Simulation summary

## clean W(110) surface, (cyclopentadienyl)tris(dimethylamido)hafnium adsorbed on a full inhibitor layer of butanoic acid (bound by nPrCOOH → C4H7O* + O* + ½ H2; 4.0 per nm²), supercell area of 1.48 nm²
transition-state theory on optB88-vdW//r²SCAN+rVV10 results
remark: not checked against measurements; with estimated vibrations
Arrhenius Ea for molecular desorption at 250 °C: 1.21 eV
log10 of the molecular desorption rate constant in s⁻¹ at 150 °C: 4.6
log10 of the molecular desorption rate constant in s⁻¹ at 250 °C: 7.4
log10 of the molecular desorption rate constant in s⁻¹ at 350 °C: 9.3

## amorphous Al2O3 with 7.2 OH per nm², tetrakis(dimethylamido)hafnium adsorbed on a full inhibitor layer of (dimethylamino)trimethylsilane (bound by SiMe3(NMe2) + H* → SiC3H9* + C2H7N; 2.7 per nm²), 1.11 nm² cell
transition-state theory on r²SCAN+rVV10 results
remark: not checked against measurements; one patch of a glass that a learned potential made; the slab has a lower form; with estimated vibrations
Arrhenius Ea for molecular desorption at 250 °C: 0.69 eV
log10 of the prefactor of molecular desorption in s⁻¹ at 250 °C: 19.1
log10 of the molecular desorption rate constant in s⁻¹ at 150 °C: 10.9
log10 of the molecular desorption rate constant in s⁻¹ at 250 °C: 12.5